Computed values

Q: What does transition-state theory on rev-vdW-DF2//r2SCAN+rVV10 give for HfCl4 adsorbed on a full inhibitor layer of benzenethiol (bound by PhSH → C6H5* + S* + ½ H2; 2.0 per nm²) on clean tungsten (110) surface (at a gas pressure of 10 Pa, in a 1.48 nm² simulation cell) (remark: not checked against measurements; with estimated vibrations)?
A: The log10 of the equilibrium fractional coverage of the molecular (non-dissociated) precursor state at 250 °C, ignoring its reactions is -4.1.

Q: What does transition-state theory on ωB97M-V//r2SCAN+rVV10 give for methoxo(methyl)bis(methylcyclopentadienyl)hafnium adsorbed on β-Si3N4(0001) with surface group densities of 6.0 nm⁻² (OH) and 6.0 nm⁻² (NH) (at a gas pressure of 10 Pa, in a 1.50 nm² simulation cell) (remark: not checked against measurements; the slab has a lower form)?
A: The log10 of the equilibrium fractional coverage of the molecular (non-dissociated) precursor state at 250 °C, ignoring its reactions is -5.1.

Task: estimate the transition-state theory on rev-vdW-DF2//r2SCAN+rVV10 result for MoCl5 adsorbed on clean copper (111) surface (at a gas pressure of 10 Pa, in a 0.88 nm² simulation cell) (remark: this method missed its lab check on desorption).
Answer: log10 of the equilibrium fractional coverage of the molecular (non-dissociated) precursor state at 250 °C, ignoring its reactions 0.0

Q: What does transition-state theory on ωB97M-V//r2SCAN+rVV10 give for Mo(CO)6 adsorbed on a full inhibitor layer of acetic acid (bound by AcOH + OH* → C2H3O2* + H2O; 5.4 per nm²) on amorphous Al2O3 with 7.2 OH per 100 Å² of surface (at a gas pressure of 10 Pa, in a 1.11 nm² simulation cell) (remark: not checked against measurements; one patch of a glass that a learned potential made; the reference layer relaxed to a lower form; the slab has a lower form; with estimated vibrations)?
A: The log10 of the equilibrium fractional coverage of the molecular (non-dissociated) precursor state at 250 °C, ignoring its reactions is -7.2.

Task: estimate the transition-state theory on rev-vdW-DF2//r2SCAN+rVV10 result for tetrakis(dimethylamido)molybdenum adsorbed on amorphous SiO2 with 4.1 OH per 100 Å² of surface (at a gas pressure of 10 Pa, in a 1.45 nm² simulation cell) (remark: not checked against measurements; one patch of a glass that a learned potential made; the slab has a lower form).
Answer: log10 of the equilibrium fractional coverage of the molecular (non-dissociated) precursor state at 250 °C, ignoring its reactions -4.0

Q: What does transition-state theory on rev-vdW-DF2//r2SCAN+rVV10 give for (cyclopentadienyl)tris(dimethylamido)hafnium adsorbed on a full inhibitor layer of methanesulfonic acid (bound by MeSO3H + OH* → CH3SO3* + H2O; 4.2 per nm²) on amorphous HfO2 with 6.7 OH per nm² (1.19 nm² cell, gas at 10 Pa) (remark: not checked against measurements; one patch of a glass that a learned potential made; with estimated vibrations)?
A: The log10 of the equilibrium fractional coverage of the molecular (non-dissociated) precursor state at 250 °C, ignoring its reactions is -9.6.

Task: estimate the transition-state theory on rev-vdW-DF2//r2SCAN+rVV10 result for tricarbonyl(trimethylenemethane)ruthenium adsorbed on a full inhibitor layer of thiophene (bound by thiophene → C4H3S* + ½ H2; 3.9 per nm²), less one molecule per cell, on bare TiN(100) (1.78 nm² cell, gas at 10 Pa) (remark: not checked against measurements; with estimated vibrations).
Answer: log10 of the equilibrium fractional coverage of the molecular (non-dissociated) precursor state at 250 °C, ignoring its reactions -4.3

Task: estimate the transition-state theory on optB88-vdW//r2SCAN+rVV10 result for MoO2Cl2 adsorbed on a full inhibitor layer of 2,2,6,6-tetramethyl-3,5-heptanedione (enol) (bound by Hthd → C11H19O2* + ½ H2; 1.3 per nm²), less one molecule per cell, on clean molybdenum (110) surface (at a gas pressure of 10 Pa, in a 1.54 nm² simulation cell) (remark: not checked against measurements; with estimated vibrations).
Answer: log10 of the equilibrium fractional coverage of the molecular (non-dissociated) precursor state at 400 °C, ignoring its reactions 0.0

Q: What does transition-state theory on rev-vdW-DF2//r2SCAN+rVV10 give for isopropoxodimethylaluminium adsorbed on a full inhibitor layer of acetic acid (bound by AcOH → C2H3O2* + ½ H2; 7.6 per nm²) on clean ruthenium (0001) surface (at a gas pressure of 10 Pa, in a 1.57 nm² simulation cell) (remark: not checked against measurements; the inhibitors move aside, over an unknown barrier; with estimated vibrations)?
A: The log10 of the equilibrium fractional coverage of the molecular (non-dissociated) precursor state at 250 °C, ignoring its reactions is -7.3.

Q: What does transition-state theory on optB88-vdW//r2SCAN+rVV10 give for AsH3 adsorbed on Si(110), with one H on each top Si atom (1.25 nm² cell, gas at 10 Pa) (remark: not checked against measurements)?
A: The log10 of the equilibrium fractional coverage of the molecular (non-dissociated) precursor state at 250 °C, ignoring its reactions is -8.5.

Q: What does transition-state theory on rev-vdW-DF2//r2SCAN+rVV10 give for HfCl4 adsorbed on a full inhibitor layer of butanal (bound by butanal + H* → C4H9O*; 3.0 per nm²) on hydroxylated m-ZrO2(-111) slab carrying 4.5 bridging OH per nm² (at a gas pressure of 10 Pa, in a 1.33 nm² simulation cell) (remark: not checked against measurements; with estimated vibrations)?
A: The log10 of the equilibrium fractional coverage of the molecular (non-dissociated) precursor state at 250 °C, ignoring its reactions is -2.9.